According to MACE-MPA-0 (machine-learned potential), MgTiTa2O8 (magnesium titanium tantalum oxide) [P2] has an E_form of -3.1 eV atom⁻¹.
At the DFT-PBEsol level, SnS2O6 [Pa-3] shows an E_form of -1.3 eV atom⁻¹.
According to LAK, NbNiSi (niobium nickel silicide) [F-43m] has an E_form of -0.3 eV atom⁻¹.
According to PBE+U, Co2SbVO6 [Cmcm] has an E_form of -1.8 eV atom⁻¹.
At the DFT-PBEsol level, CoAgSi2As2 [R3m] shows an E_form of 0.0 eV atom⁻¹.
According to PBE+D3(BJ), AuCu7O4 [C2/m] (remark: doubtful: it includes the strain energy of another functional's geometry) has an E_form of -0.3 eV atom⁻¹.
According to PBE+D3(BJ), MoNbS4 (molybdenum niobium sulfide) [P-6m2] has an E_form of -1.1 eV atom⁻¹.
At the DFT-PBE level, TiV2AlC2 [P63/mmc] shows an E_form of -0.6 eV atom⁻¹.
According to PET-OMat-S (machine-learned potential), Pb5Zn3S7Se [P3m1] has an E_form of -0.5 eV atom⁻¹.
At the PET-OMat-S (machine-learned potential) level, the Ga-In-Bi compound Ga2InBi3 [P-3m1] shows an E_form of 0.1 eV atom⁻¹.
According to PBE+D3, In4Ga3N7 (indium gallium nitride) [R3m] (remark: doubtful: it includes the strain energy of another functional's geometry) has an E_form of -0.3 eV atom⁻¹.
According to DFT-r2SCAN, Lu2ScAlO6 (lutetium scandium aluminum oxide) [I4/m] has an E_form of -3.6 eV atom⁻¹.
At the PBE+U level, Na3CoNi4O8 (sodium cobalt nickel oxide) [C2/m] shows an E_form of -1.4 eV atom⁻¹.
At the DFT-r2SCAN level, Ti4TeS3 [P-6m2] (remark: doubtful: it includes the strain energy of another functional's geometry) shows an E_form of -1.3 eV atom⁻¹.
According to DFT-PBE, ZnWF6 (zinc tungsten fluoride) [R-3] has an E_form of -2.2 eV atom⁻¹.
At the DFT-r2SCAN level, HfVSi2 (hafnium vanadium silicide) [R-3m] shows an E_form of -0.3 eV atom⁻¹.
According to DFT-PBE, KYPt2As2 [Pmm2] has an E_form of -0.7 eV atom⁻¹.
At the TPSS level, BaCaSn2O6 [Amm2] shows an E_form of -2.2 eV atom⁻¹.
At the DFT-r2SCAN level, In7AlAs8 (indium aluminum arsenide) [Pmm2] shows an E_form of -0.4 eV atom⁻¹.
At the DFT-PBE level, ScPb2BiO6 (scandium lead bismuth oxide) [Fm-3m] shows an E_form of -1.6 eV atom⁻¹.
According to DFT (LDA), the Fe-Co compound Fe3Co [R-3m] has an E_form of 0.0 eV atom⁻¹.
At the DFT-r2SCAN level, TaIrO4 (tantalum iridium oxide) [Pmn2_1] (remark: doubtful: it includes the strain energy of another functional's geometry) shows an E_form of -2.0 eV atom⁻¹.
According to MACE-MPA-0 (machine-learned potential), Sc3YIn2Ga3Sb9 [P31m] has an E_form of -0.3 eV atom⁻¹.
According to DFT-PBE, Na2Al2SiPb [P4mm] has an E_form of 0.0 eV atom⁻¹.
At the PET-OMat-S (machine-learned potential) level, TiW2MoSi8 (titanium tungsten molybdenum silicide) [Cmmm] shows an E_form of -0.4 eV atom⁻¹.
At the DFT-r2SCAN level, ScTaC2 (scandium tantalum carbide) [R-3m] shows an E_form of -0.9 eV atom⁻¹.
At the revPBE+D3(BJ) level, In2GaAlN4 (indium gallium aluminum nitride) [Cm] (remark: doubtful: it includes the strain energy of another functional's geometry) shows an E_form of -0.4 eV atom⁻¹.
At the DFT-PBE level, the Fe-Cu-Sn compound Fe3Cu3Sn2 [P-6m2] shows an E_form of 0.1 eV atom⁻¹.
At the DFT-PBEsol level, fluorite-type PtGa2 [Fm-3m] shows an E_form of -0.6 eV atom⁻¹.
According to DFT-r2SCAN, the Fe-Co compound Fe7Co [Cmmm] has an E_form of -0.1 eV atom⁻¹.
According to DFT-PBEsol, Al2Sc2InGa2N7 [Imm2] has an E_form of -0.9 eV atom⁻¹.
According to optB88-vdW, GeSi4C4Sn [P3m1] (remark: doubtful: it includes the strain energy of another functional's geometry) has an E_form of 0.3 eV atom⁻¹.